crystal  system  functional  remark  result
pristine Ru(0001)  reaction C6H13S* → C6H12 + SH* at a full inhibitor layer of hexanethiol (bound by HexSH → C6H13S* + ½ H2; 5.7 per nm²), supercell area of 1.57 nm²  rev-vdW-DF2//r2SCAN+rVV10  r2SCAN+rVV10 missed its lab check on layers' densities and losses  reaction energy ΔE, products in the adsorbed state 1.32 eV
BH₂OC(CH₃)(CHC(CH₃)(O))* → acac* + BH₂* on Mo(111)  acac: acetylacetonate  optB88-vdW//rev-vdW-DF2  not checked against measurements  ΔE_rxn (species adsorbed separately) -0.79 eV